Calculated properties

| Formula | Space group | System | Functional | Calculated E_g (direct) [eV] | experiment |
|---|---|---|---|---|---|
| rhombohedral YNaAsBr | R3m | (0001) plane strained biaxially by +2%, remaining dimensions unchanged | DFT (LDA) | 2.084 | - |
| InAlN2 | P3m1 | - | DFT-r2SCAN | 1.382 | Al0.5In0.5N (alloy, wurtzite, P63mc): optical gap = 2.56 eV (film, sputtered on sapphire, degenerate n-type 10^20-10^21 cm-3, Burstein-Moss shifted) |
| cubic ordered Al₀.₇₅In₀.₂₅As | P4̄3m | uniaxial strain ∥ [110]: -0.5% | DFT-PBE | 1.141 | - |
| SnSiC2 | P-4m2 | - | HSE06@PBE | 2.818 | - |
| monoclinic ordered Ga₀.₅Al₀.₅P₀.₃₇₅As₀.₆₂₅ | Pm | - | HSEsol | 1.813 | - |
| cubic ZrSiO₄ | F4̄3m | under 1.5 GPa | HSE06@PBE | 6.499 | - |
| ordered TiSe₁.₅S₀.₅ | - | sheet, isotropic in-plane strain of +3% | DFT-HSE06 | 1.711 | - |
| monoclinic PdPtF₈ | C2 | uniaxial strain ∥ [100]: +0.5% | DFT-PBE | 0.725 | - |
| rhombohedral SnPbTe₂ | R3̄m | - | PBE0 | 1.303 | - |
| rhombohedral MgB₂TiO₆ | R3̄ | under biaxial strain of -1.6% in the (112̄0) plane | DFT-PBE | 2.866 | - |
| monoclinic ordered In₀.₅Ga₀.₂₅Al₀.₂₅As | Pm | - | DFT-HSE06 | 0.661 | - |
| monoclinic ordered InAl₀.₅Ga₀.₅O₃ | Cm | under biaxial strain of -1.6% in the (001) plane | DFT-PBEsol | 1.803 | - |
| ScInO3 | R32 | +2% biaxial strain in the (0001) plane | DFT-PBE | 2.415 | - |
| trigonal Ge₃SSeTe | P3m1 | under biaxial strain of -2.25% in the (112̄0) plane | WC | 0.460 | - |
| tetragonal NbAlO₄ | P4̄m2 | - | GW (G0W0@PBE) | 3.482 | - |
| cubic SnPbCs₂Br₆ | Fm3̄m | uniaxial strain ∥ [001]: +0.8% | DFT-r2SCAN | 1.298 | - |